DD-PBE0 predicts that interstitial Cl in amorphous In-Ga-Zn oxide (In:Ga:Zn = 2:1:1) (at a site where it rests at charge -1 as a chloride ion, with Cl bonded to Zn at 2.53 Å, Ga at 2.58 Å, In at 2.68 Å, Fermi level at the conduction band minimum, against ½Cl2) (remark: a learned potential made the glass; not checked against measurements; one site in one model) has a defect formation energy, q = -1 of -0.69 eV.